Calculated properties

rhombohedral trizinc divanadate (R-3m) by HISS → average volume per atom 11.0 Å3/atom